Simulation summary

isolated slab with 5 metal-atom layers built from bulk ferroelectric Pca21 HfO2 in the (111) orientation, c as polar axis, both surfaces N-substituted, each with 1 × 2 N replacing 1 × 3 O per 45 Å² by r²SCAN+rVV10 (remark: not checked against measurements) => (d_1,2 − d_bulk)/d_bulk for cation planes numbered from the +P face -1.3 %, (d_2,3 − d_bulk)/d_bulk for cation planes numbered from the +P face -0.4 %, (d_3,4 − d_bulk)/d_bulk for cation planes numbered from the +P face 1.2 %, (d_4,5 − d_bulk)/d_bulk for cation planes numbered from the +P face -2.4 %
isolated slab with 6 metal-atom layers built from bulk ferroelectric Pca21 Hf0.5Zr0.5O2 in the (010) orientation, polar c axis, alternating Hf and Zr planes, 1 O adsorbed as peroxide on each surface per 27 Å² cell by r²SCAN+rVV10 (remark: not checked against measurements) => cation interlayer relaxation Δd_1,2 vs. bulk (counted from the higher-E_vac surface) 8.9 %, cation interlayer relaxation Δd_2,3 vs. bulk (counted from the higher-E_vac surface) -0.5 %, cation interlayer relaxation Δd_3,4 vs. bulk (counted from the higher-E_vac surface) 0.3 %, cation interlayer relaxation Δd_4,5 vs. bulk (counted from the higher-E_vac surface) -0.4 %, cation interlayer relaxation Δd_5,6 vs. bulk (counted from the higher-E_vac surface) 8.9 %
isolated slab with 8 metal-atom layers built from bulk ferroelectric Pca21 ZrO2 in the (110) orientation, polar axis along c, 1 HF adsorbed on each surface per 37 Å² cell by r²SCAN+rVV10 (remark: not checked against measurements) => cation interlayer relaxation Δd_1,2 vs. bulk (counted from the surface inward, top and bottom averaged) -7.8 %, cation interlayer relaxation Δd_2,3 vs. bulk (counted from the surface inward, top and bottom averaged) 3.3 %, cation interlayer relaxation Δd_3,4 vs. bulk (counted from the surface inward, top and bottom averaged) -1.8 %, cation interlayer relaxation Δd_4,5 vs. bulk (counted from the surface inward, top and bottom averaged) 1.0 %
free-standing wurtzite (P6_3mc) ZnO(10-10) slab with 6 cation layers, bare slab subjected to a biaxial strain of -2% by r²SCAN+rVV10 (remark: this method missed its lab check) => cation interlayer relaxation Δd_1,2 vs. bulk (counted from the surface inward, top and bottom averaged) -3.1 %, cation interlayer relaxation Δd_2,3 vs. bulk (counted from the surface inward, top and bottom averaged) -0.5 %, cation interlayer relaxation Δd_3,4 vs. bulk (counted from the surface inward, top and bottom averaged) -0.2 %
free-standing wurtzite (P6_3mc) GaN(0001) slab with 2 cation layers, 2×2 lateral supercell (A = 35 Å²), F⁻ anions added on the positive polar face and H⁺ cations on the negative one, 3 per face by r²SCAN+rVV10 (remark: not checked against measurements) => (d_1,2 − d_bulk)/d_bulk for cation planes numbered from the +P face -0.3 %
3-cation-layer unsupported (001) slab of anatase TiO2 (space group I41/amd), uncovered surfaces by r²SCAN+rVV10 (remark: this method missed its lab check) => cation interlayer relaxation Δd_1,2 vs. bulk (counted from the surface inward, top and bottom averaged) -2.2 %
a free-standing (110) film of 8 cation layers cut from cubic (fluorite, Fm-3m) CeO2, with 2 × (O replaced by NH) on each face per 42 Å² cell by r²SCAN+rVV10 (remark: not checked against measurements) => cation interlayer relaxation Δd_1,2 vs. bulk (counted from the surface inward, top and bottom averaged) -8.6 %, cation interlayer relaxation Δd_2,3 vs. bulk (counted from the surface inward, top and bottom averaged) 3.8 %, cation interlayer relaxation Δd_3,4 vs. bulk (counted from the surface inward, top and bottom averaged) -1.8 %, cation interlayer relaxation Δd_4,5 vs. bulk (counted from the surface inward, top and bottom averaged) 1.3 %
freestanding (100)-oriented film of rocksalt MgO (Fm-3m, 9 cation layers thick), uncovered surfaces by r²SCAN+rVV10 (remark: this method missed its lab check) => cation interlayer relaxation Δd_1,2 vs. bulk (counted from the surface inward, top and bottom averaged) -1.1 %, cation interlayer relaxation Δd_2,3 vs. bulk (counted from the surface inward, top and bottom averaged) 0.2 %, cation interlayer relaxation Δd_3,4 vs. bulk (counted from the surface inward, top and bottom averaged) 0.0 %, cation interlayer relaxation Δd_4,5 vs. bulk (counted from the surface inward, top and bottom averaged) 0.0 %
freestanding (100)-oriented film of θ-phase Al2O3 (C2/m, 6 cation layers thick), Miller indices based on a 11.8 × 2.9 × 5.6 Å unit cell, relaxed in-plane lattice constants, areas taken before relaxation, unpassivated by r²SCAN+rVV10 (remark: this method missed its lab check) => cation interlayer relaxation Δd_1,2 vs. bulk (counted from the surface inward, top and bottom averaged) 0.6 %, cation interlayer relaxation Δd_2,3 vs. bulk (counted from the surface inward, top and bottom averaged) 0.4 %, cation interlayer relaxation Δd_3,4 vs. bulk (counted from the surface inward, top and bottom averaged) 0.7 %